Calculated properties

A two-dimensional structure of LiScI4 [C2/m, No. 12] (4L) was studied in r²SCAN+D3(BJ) (remark: doubtful), where its effective mass of electrons equals 0.83 m_0.
Within GGA-PBEsol, K2CdGeSe4 [I-42m, No. 121] is found to have an effective mass of electrons of 0.44 m_0.
A two-dimensional structure of orthorhombic silicon diphosphide [Pnma, No. 62] (2L) was studied in r²SCAN+D3(BJ), where its effective mass of electrons equals 0.26 m_0.
Within r²SCAN, InAl3Ga2PAs5 [Cm, No. 8] is found to have an effective mass of electrons of 0.11 m_0.